DFT results

NbCo2Cu (space group P4/mmm) by DFT-r2SCAN => interband ε2 (3 eV) 24, interband ε2 (5 eV) 8.9
Y2Ti2GeSi (space group P4mm) by DFT-r2SCAN => states at the Fermi level per eV per atom of its element (Y 4d) 0.34, states at the Fermi level per eV per atom of its element (Ti 3d) 0.44, states at the Fermi level per eV per atom of its element (Ge 4s) 0.003, states at the Fermi level per eV per atom of its element (Ge 4p) 0.054, states at the Fermi level per eV per atom of its element (Si 3p) 0.059
Nb3TeI6Br (space group P3m1) by r2SCAN+rVV10 => electrons per atom (filled shells, Nb 4d) 4.2, band centre from the valence band top (filled shells, Nb 4d) -2.07 eV, electrons per atom (filled shells, Te 5s) 1.8, band centre from the valence band top (filled shells, Te 5s) -10.86 eV, electrons per atom (filled shells, Te 5p) 4.1, band centre from the valence band top (filled shells, Te 5p) -2.47 eV
AgAuZn14 (space group Amm2) by DFT-r2SCAN => interband ε2 (3 eV) 8.3, interband ε2 (5 eV) 2.1
La4PTe3 (space group Cmmm) by r2SCAN+rVV10 => volume 32.2 Å³/atom
Rb2CuAlP2 (space group Ibam) by r2SCAN+rVV10 shifted to the HSE06 gap => refractive index at 589 nm (along a) 3.16, refractive index at 589 nm (along b) 2.88, refractive index at 589 nm (along c) 3.21
BaSr2Zn3 (space group P4/mmm) by DFT-r2SCAN => states at the Fermi level per eV per atom of its element (Ba 5d) 0.88, states at the Fermi level per eV per atom of its element (Sr 4d) 0.76, states at the Fermi level per eV per atom of its element (Zn 3d) 0.005
BaIrCu2 (space group R-3m) by DFT-r2SCAN => field gradient Vzz (Ba) -17.6 ×10²¹ V/m², field gradient's asymmetry (Ba) 0.00, quadrupole coupling size (Ba) 100 MHz, highest NQR line (Ba) 50.1 MHz, field gradient Vzz (Cu) 4.87 ×10²¹ V/m², field gradient's asymmetry (Cu) 0.00